DFT results

Pt₃V₂Zn [P4/mmm]
functional: PET-OMAD-S (machine-learned potential)
second-order elastic constant C44: 121.3 GPa
ν_VRH: 0.286
polycrystalline longitudinal sound velocity: 5.010 km s⁻¹
transverse sound velocity v_t of the polycrystalline aggregate: 2.745 km s⁻¹
θ_D from elastic constants: 379.5 K

ordered MgSe₀.₅Te₀.₅ [R3̄m]
functional: PET-OMat-S (machine-learned potential)
second-order elastic constant C44: 35.00 GPa
ν_VRH: 0.228
polycrystalline longitudinal sound velocity: 4.719 km s⁻¹
transverse sound velocity v_t of the polycrystalline aggregate: 2.803 km s⁻¹
θ_D from elastic constants: 321.4 K

Al₂GaHf [P4/mmm]
functional: PET-OMat-S (machine-learned potential)
second-order elastic constant C44: 54.26 GPa
ν_VRH: 0.279
polycrystalline longitudinal sound velocity: 4.715 km s⁻¹
transverse sound velocity v_t of the polycrystalline aggregate: 2.611 km s⁻¹
θ_D from elastic constants: 336.1 K

ordered HgS₀.₄Se₀.₄Te₀.₂ [I4̄m2]
functional: Stillinger-Weber (force field)
second-order elastic constant C44: 23.22 GPa
ν_VRH: 0.348
polycrystalline longitudinal sound velocity: 3.120 km s⁻¹
transverse sound velocity v_t of the polycrystalline aggregate: 1.506 km s⁻¹
θ_D from elastic constants: 166.3 K

Ag2CdGeTe4 [I-42m]
functional: PBEsol
second-order elastic constant C44: 20.15 GPa
ω_max(Γ) of the simulation cell: 216.7 cm-1
ν_VRH: 0.363
polycrystalline longitudinal sound velocity: 3.292 km s⁻¹
transverse sound velocity v_t of the polycrystalline aggregate: 1.526 km s⁻¹
θ_D from elastic constants: 162.5 K

SrCaNCl [R3m]
functional: PET-MAD-S 1.6 (machine-learned potential)
second-order elastic constant C44: 35.48 GPa
ν_VRH: 0.218
polycrystalline longitudinal sound velocity: 5.512 km s⁻¹
transverse sound velocity v_t of the polycrystalline aggregate: 3.311 km s⁻¹
θ_D from elastic constants: 394.9 K

Al₂MoRh₃ [P4/mmm]
functional: SevenNet-l3i5 (machine-learned potential)
second-order elastic constant C44: 102.5 GPa
ν_VRH: 0.337
polycrystalline longitudinal sound velocity: 5.837 km s⁻¹
transverse sound velocity v_t of the polycrystalline aggregate: 2.891 km s⁻¹
θ_D from elastic constants: 399.9 K

AsBrTe [P3m1]
functional: PET-OMat-S+D3(BJ) (machine-learned potential)
second-order elastic constant C44: 9.31 GPa
ν_VRH: 0.227

Cl₆CsInKY [R3]
functional: PET-MAD-S 1.6 (machine-learned potential)
second-order elastic constant C44: 5.90 GPa
ν_VRH: 0.342
polycrystalline longitudinal sound velocity: 2.887 km s⁻¹
transverse sound velocity v_t of the polycrystalline aggregate: 1.414 km s⁻¹
θ_D from elastic constants: 145.6 K

Au₃Hg₂In₃Te₈ [P4̄]
functional: SevenNet-l3i5 (machine-learned potential)
second-order elastic constant C44: 16.48 GPa
ν_VRH: 0.369
polycrystalline longitudinal sound velocity: 2.784 km s⁻¹
transverse sound velocity v_t of the polycrystalline aggregate: 1.270 km s⁻¹
θ_D from elastic constants: 129.9 K

ordered HgS₀.₂Se₀.₈ [I4̄m2]
functional: PET-MAD-S 1.6 (machine-learned potential)
second-order elastic constant C44: 19.51 GPa
ν_VRH: 0.382
polycrystalline longitudinal sound velocity: 2.863 km s⁻¹
transverse sound velocity v_t of the polycrystalline aggregate: 1.250 km s⁻¹
θ_D from elastic constants: 136.7 K

BeCs₄Sb₂ [R3̄m]
functional: MACE-MPA-0 (machine-learned potential)
second-order elastic constant C44: 3.83 GPa
ν_VRH: 0.363
polycrystalline longitudinal sound velocity: 2.145 km s⁻¹
transverse sound velocity v_t of the polycrystalline aggregate: 0.996 km s⁻¹
θ_D from elastic constants: 90.99 K